Calculated properties

| compound | symmetry | case | method | defect formation energy [eV] |
|---|---|---|---|---|
| Sc3AgN | Pm-3m | neutral N vacancy, N-rich | r2SCAN | 4.8 |
| ordered MgGe0.5Si0.5N2 | Pmn2_1 | neutral vacant nitrogen site, N-rich | r2SCAN | 4.0 |
| SrPbSiO4 | P212121 | neutral Si vacancy, Si-rich | r2SCAN | 12.0 |
| indium niobate | C2/m | neutral vacant niobium site, Nb-rich | r2SCAN | 14.4 |
| ordered Mg0.8Zn0.2Se | R3m | neutral vacant selenium site, Se-rich | HSE06 | 4.1 |
| Hf2ZrN4 | C2/m | neutral vacant nitrogen site, N-rich | r2SCAN | 3.0 |
| perovskite SrIrO3 | - | neutral vacant oxygen site, O-rich | PBEsol | 3.3 |
| Ag2ZnSnSeS3 | Cm | neutral Se vacancy, Se-rich | r2SCAN+rVV10 | 1.5 |